First-principles data

SrAu5Al2 [Immm]
functional: r2SCAN meta-GGA
absorption of a small sphere in water (400 to 700 nm): 23 μm²/μm³
absorption of a small sphere in water (700 to 1350 nm): 3.2 μm²/μm³

Sr2Rh12Si7 [P-6]
functional: r2SCAN meta-GGA
absorption of a small sphere in water (400 to 700 nm): 16 μm²/μm³
absorption of a small sphere in water (700 to 1350 nm): 4.7 μm²/μm³

ZrTiInAl [P4mm]
functional: r2SCAN meta-GGA
absorption of a small sphere in water (400 to 700 nm): 15 μm²/μm³
absorption of a small sphere in water (700 to 1350 nm): 6.3 μm²/μm³

BaPd3Si [Imma]
functional: r2SCAN meta-GGA
absorption of a small sphere in water (400 to 700 nm): 18 μm²/μm³
absorption of a small sphere in water (700 to 1350 nm): 7.1 μm²/μm³

Ta2Ga3 [C2/m]
functional: r2SCAN meta-GGA
absorption of a small sphere in water (400 to 700 nm): 11 μm²/μm³
absorption of a small sphere in water (700 to 1350 nm): 4.3 μm²/μm³

Ca3Pd4In2 [C2/m]
functional: r2SCAN meta-GGA
absorption of a small sphere in water (400 to 700 nm): 32 μm²/μm³
absorption of a small sphere in water (700 to 1350 nm): 7.1 μm²/μm³

Zr12TiIn3 [P4/mmm]
functional: r2SCAN meta-GGA
absorption of a small sphere in water (400 to 700 nm): 15 μm²/μm³
absorption of a small sphere in water (700 to 1350 nm): 4.2 μm²/μm³

Re6RhPt [P-6m2]
functional: r2SCAN meta-GGA
absorption of a small sphere in water (400 to 700 nm): 6.4 μm²/μm³
absorption of a small sphere in water (700 to 1350 nm): 3.9 μm²/μm³

Ag3Au [Pmmm]
functional: r2SCAN meta-GGA
absorption of a small sphere in water (400 to 700 nm): 45 μm²/μm³
absorption of a small sphere in water (700 to 1350 nm): 0.72 μm²/μm³

LaRhAl4 [Pmma]
functional: r2SCAN meta-GGA
absorption of a small sphere in water (400 to 700 nm): 12 μm²/μm³
absorption of a small sphere in water (700 to 1350 nm): 2.9 μm²/μm³

Mg2InAl [Pmmm]
functional: r2SCAN meta-GGA
absorption of a small sphere in water (400 to 700 nm): 5.2 μm²/μm³
absorption of a small sphere in water (700 to 1350 nm): 2.8 μm²/μm³

ScMg15 [P-6m2]
functional: r2SCAN meta-GGA
absorption of a small sphere in water (400 to 700 nm): 8.8 μm²/μm³
absorption of a small sphere in water (700 to 1350 nm): 1.7 μm²/μm³

Y6RuRh5 [Cmmm]
functional: r2SCAN meta-GGA
absorption of a small sphere in water (400 to 700 nm): 23 μm²/μm³
absorption of a small sphere in water (700 to 1350 nm): 6.2 μm²/μm³

TaPd8Al2 [Immm]
functional: r2SCAN meta-GGA
absorption of a small sphere in water (400 to 700 nm): 10 μm²/μm³
absorption of a small sphere in water (700 to 1350 nm): 4.5 μm²/μm³

Ca2Mg3Au2In [Cm]
functional: r2SCAN meta-GGA
absorption of a small sphere in water (400 to 700 nm): 19 μm²/μm³
absorption of a small sphere in water (700 to 1350 nm): 5.4 μm²/μm³

La2ScIr4Ga3 [P-4m2]
functional: r2SCAN meta-GGA
absorption of a small sphere in water (400 to 700 nm): 12 μm²/μm³
absorption of a small sphere in water (700 to 1350 nm): 4.9 μm²/μm³

SrCu2SiP [I4mm]
functional: r2SCAN meta-GGA
absorption of a small sphere in water (400 to 700 nm): 13 μm²/μm³
absorption of a small sphere in water (700 to 1350 nm): 10 μm²/μm³

LaMgCu2 [R-3m]
functional: r2SCAN meta-GGA
absorption of a small sphere in water (400 to 700 nm): 25 μm²/μm³
absorption of a small sphere in water (700 to 1350 nm): 5.4 μm²/μm³

Tm4B3C4 [P-1]
functional: r2SCAN meta-GGA
absorption of a small sphere in water (400 to 700 nm): 14 μm²/μm³
absorption of a small sphere in water (700 to 1350 nm): 13 μm²/μm³

Ag6AuZn [Amm2]
functional: r2SCAN meta-GGA
absorption of a small sphere in water (400 to 700 nm): 32 μm²/μm³
absorption of a small sphere in water (700 to 1350 nm): 1.4 μm²/μm³

MgZn4Al [F-43m]
functional: r2SCAN meta-GGA
absorption of a small sphere in water (400 to 700 nm): 4.7 μm²/μm³
absorption of a small sphere in water (700 to 1350 nm): 1.0 μm²/μm³

TaVCr [Imma]
functional: r2SCAN meta-GGA
absorption of a small sphere in water (400 to 700 nm): 8.4 μm²/μm³
absorption of a small sphere in water (700 to 1350 nm): 2.5 μm²/μm³

BaScPt2Al [I-4m2]
functional: r2SCAN meta-GGA
absorption of a small sphere in water (400 to 700 nm): 20 μm²/μm³
absorption of a small sphere in water (700 to 1350 nm): 7.4 μm²/μm³

Ca3Ga2Ge2 [C2/m]
functional: r2SCAN meta-GGA
absorption of a small sphere in water (400 to 700 nm): 14 μm²/μm³
absorption of a small sphere in water (700 to 1350 nm): 6.2 μm²/μm³

V2Co3B2 [Cmmm]
functional: r2SCAN meta-GGA
absorption of a small sphere in water (400 to 700 nm): 11 μm²/μm³
absorption of a small sphere in water (700 to 1350 nm): 4.2 μm²/μm³

Pb2AsAt [R-3m]
functional: r²SCAN+rVV10
absorption of a small sphere in water (400 to 700 nm): 6.4 μm²/μm³
absorption of a small sphere in water (700 to 1350 nm): 1.5 μm²/μm³

La6CoGa2 [P-62m]
functional: r2SCAN meta-GGA
absorption of a small sphere in water (400 to 700 nm): 15 μm²/μm³
absorption of a small sphere in water (700 to 1350 nm): 4.0 μm²/μm³

Sr2MgZn3 [Fmmm]
functional: r2SCAN meta-GGA
absorption of a small sphere in water (400 to 700 nm): 41 μm²/μm³
absorption of a small sphere in water (700 to 1350 nm): 6.6 μm²/μm³

PdAu2Te6 [P-31m]
functional: r²SCAN+rVV10
absorption of a small sphere in water (400 to 700 nm): 15 μm²/μm³
absorption of a small sphere in water (700 to 1350 nm): 1.8 μm²/μm³

Sr3PdCu [P21/m]
functional: r2SCAN meta-GGA
absorption of a small sphere in water (400 to 700 nm): 35 μm²/μm³
absorption of a small sphere in water (700 to 1350 nm): 9.4 μm²/μm³

ScNi4Ge2 [P42/mnm]
functional: r2SCAN meta-GGA
absorption of a small sphere in water (400 to 700 nm): 20 μm²/μm³
absorption of a small sphere in water (700 to 1350 nm): 4.9 μm²/μm³

MgIr2Si [Fm-3m]
functional: r2SCAN meta-GGA
absorption of a small sphere in water (400 to 700 nm): 14 μm²/μm³
absorption of a small sphere in water (700 to 1350 nm): 5.7 μm²/μm³